First-principles data

We ran r²SCAN on Pd4Cu3Ag2 (C2/m) and found that its d_NN(Cu–Cu) is 2.53 Å, its nearest-neighbour Pd–Cu distance is 2.63 Å and its nearest-neighbour Cu–Ag distance is 2.69 Å.

We ran r²SCAN+rVV10 on α-ZnC2O4·2H2O and found that its second-order elastic constant C11 is 23.3 GPa, its second-order elastic constant C12 is 16.3 GPa, its second-order elastic constant C13 is 16.4 GPa, its second-order elastic constant C22 is 172 GPa, its second-order elastic constant C23 is 38.6 GPa and its second-order elastic constant C33 is 107 GPa.